compound  symmetry  system  functional  remark  result
hexagonal Ba3Ir(CN)3  P6_3/m, #176  H at an interstitial site  r²SCAN with HSE06 band edges  -  transition level above valence band (+1/-1) 0.67 eV; transition level below conduction band (+1/-1) 0.47 eV
orthorhombic CoAsS  Pmn2_1, #31  F on the S site  r²SCAN with HSE06 band edges  further charges may be stable  transition level above valence band (+1/0) 0.80 eV; transition level below conduction band (+1/0) 0.02 eV
m-ZrO2  -  S on the O site, at (0.43, 0.17, 0.66) on a 4e lattice site  r²SCAN with HSE06 band edges  further charges may be stable  transition level above valence band (+4/+2) 1.49 eV; transition level below conduction band (+4/+2) 3.72 eV; transition level above valence band (+2/0) 2.04 eV; transition level below conduction band (+2/0) 3.17 eV; transition level above valence band (0/-2) 5.16 eV; transition level below conduction band (0/-2) 0.05 eV
α-quartz SiO2  -  Ag at an interstitial site  r²SCAN with HSE06 band edges  further charges may be stable  transition level above valence band (+2/+1) 0.50 eV; transition level below conduction band (+2/+1) 7.28 eV; transition level above valence band (+1/-1) 5.99 eV; transition level below conduction band (+1/-1) 1.79 eV
hexagonal CuAuGa2O4  P-6m2, #187  Ba on the Au site  DD-RSH-CAM  further charges may be stable  transition level above valence band (+1/0) 1.83 eV; transition level below conduction band (+1/0) 0.05 eV
monoclinic LiBa2ReN4  P2_1/m, #11  K on the Ba site, at (0.69, 0.25, 0.42) on a 2e lattice site  HSE  further charges may be stable  transition level above valence band (0/-1) 0.48 eV; transition level below conduction band (0/-1) 2.34 eV
trigonal ordered Mg0.2Zn0.8O  P3m1, #156  Cl on the O site, Wyckoff site 1b, x = 1/3, y = 2/3, z = 0.82  r²SCAN with HSE06 band edges  -  transition level above valence band (+1/0) 2.67 eV; transition level below conduction band (+1/0) 0.05 eV
wurtzite GaN  P63mc  Ge on Ga's site next to a vacancy of N  HSE  -  transition level above valence band (+2/+1) 2.19 eV; transition level below conduction band (+2/+1) 1.01 eV; transition level above valence band (+1/0) 2.46 eV; transition level below conduction band (+1/0) 0.74 eV
rhombohedral Ba3Sc4O9  R-3m, #166  Cl on the O site, 18h position, fractional coordinates 0.16, 0.84, 0.78  HSE  further charges may be stable  transition level above valence band (+1/0) 4.39 eV; transition level below conduction band (+1/0) 0.57 eV
orthorhombic YAlO3  Pnma, #62  O vacancy, 4c site (0.48, 0.25, 0.58)  r²SCAN with HSE06 band edges  further charges may be stable  transition level above valence band (+2/+1) 3.48 eV; transition level below conduction band (+2/+1) 3.88 eV; transition level above valence band (+1/0) 4.21 eV; transition level below conduction band (+1/0) 3.15 eV; transition level above valence band (0/-1) 6.56 eV; transition level below conduction band (0/-1) 0.80 eV
In6WO12  R-3  interstitial O  r²SCAN with HSE06 band edges  -  transition level above valence band (+1/0) 1.46 eV; transition level below conduction band (+1/0) 2.24 eV; transition level above valence band (0/-2) 2.28 eV; transition level below conduction band (0/-2) 1.42 eV
triclinic ordered GeSe0.875S0.125  P-1, #2  F on the Se site, Wyck. 2i, x/a = 0.03, y/b = 0.52, z/c = 0.15  r²SCAN+rVV10 with HSE06 band edges  -  transition level above valence band (+1/-1) 0.80 eV; transition level below conduction band (+1/-1) 0.61 eV
tetragonal CaAg2O4  I4_1/a, #88  Ag interstitial  r²SCAN with HSE06 band edges  further charges may be stable  transition level above valence band (+3/+2) 0.54 eV; transition level below conduction band (+3/+2) 1.94 eV; transition level above valence band (+2/+1) 1.30 eV; transition level below conduction band (+2/+1) 1.18 eV
β-Ge3N4  P6_3/m, #176  Cr on the Ge site  r²SCAN with HSE06 band edges  -  transition level above valence band (+2/+1) 0.23 eV; transition level below conduction band (+2/+1) 3.47 eV; transition level above valence band (+1/0) 1.26 eV; transition level below conduction band (+1/0) 2.45 eV; transition level above valence band (0/-1) 3.07 eV; transition level below conduction band (0/-1) 0.63 eV
monoclinic Zn3TeSe2  Cc, #9  Al on the Zn site, 4a site at (0, 0.08, 0)  r²SCAN+rVV10 with HSE06 band edges  -  transition level above valence band (+1/0) 2.25 eV; transition level below conduction band (+1/0) 0.02 eV
MgCdO2  R-3m  Li on Cd's site  r²SCAN with HSE06 band edges  -  transition level above valence band (0/-1) 0.61 eV; transition level below conduction band (0/-1) 2.33 eV
monoclinic Al2Se3  Cc, #9  Al antisite on the Se site, 4a site at (0.15, 0.25, 0.89)  HSE  further charges may be stable  transition level above valence band (+3/+2) 0.50 eV; transition level below conduction band (+3/+2) 2.47 eV; transition level above valence band (+2/+1) 0.71 eV; transition level below conduction band (+2/+1) 2.26 eV; transition level above valence band (+1/0) 1.43 eV; transition level below conduction band (+1/0) 1.54 eV
β-NaGaO2  -  O vacancy, 4a site at (0.04, 0.59, 0.36)  DD-RSH-CAM  further charges may be stable  transition level above valence band (+2/0) 3.93 eV; transition level below conduction band (+2/0) 3.02 eV
rhombohedral Cu4Zr7S16  R3m, #160  N on the S site, 3a site at (0, 0, 0.43)  HSE  -  transition level above valence band (0/-1) 0.02 eV; transition level below conduction band (0/-1) 1.07 eV
monoclinic ScWN3  P2_1/m, #11  W interstitial  r²SCAN with HSE06 band edges  further charges may be stable  transition level above valence band (+3/+2) 1.52 eV; transition level below conduction band (+3/+2) 1.07 eV
tetragonal AgIn5Se8  P-42m, #111  Sr on the Ag site  HSE  -  transition level above valence band (+1/0) 1.17 eV; transition level below conduction band (+1/0) 0.02 eV
Aurivillius-phase Bi2W2O9  Pbcn, #60  O interstitial  r²SCAN with HSE06 band edges  further charges may be stable  transition level above valence band (+4/+3) 0.39 eV; transition level below conduction band (+4/+3) 3.17 eV; transition level above valence band (+3/+2) 0.50 eV; transition level below conduction band (+3/+2) 3.07 eV; transition level above valence band (+2/+1) 0.78 eV; transition level below conduction band (+2/+1) 2.79 eV
monoclinic ordered Sc0.125Ga0.875N  Cm, #8  Ga vacancy, Wyckoff 4b, (x, y, z) = (0.34, 0.25, 0.17)  r²SCAN with HSE06 band edges  further charges may be stable  transition level above valence band (+3/0) 1.22 eV; transition level below conduction band (+3/0) 2.17 eV; transition level above valence band (0/-1) 1.61 eV; transition level below conduction band (0/-1) 1.77 eV; transition level above valence band (-1/-2) 1.96 eV; transition level below conduction band (-1/-2) 1.43 eV
orthorhombic RbCdCl3  Pnma, #62  Li on the Cd site  r²SCAN+rVV10 with HSE06 band edges  -  transition level above valence band (+1/0) 0.59 eV; transition level below conduction band (+1/0) 4.53 eV; transition level above valence band (0/-1) 1.03 eV; transition level below conduction band (0/-1) 4.09 eV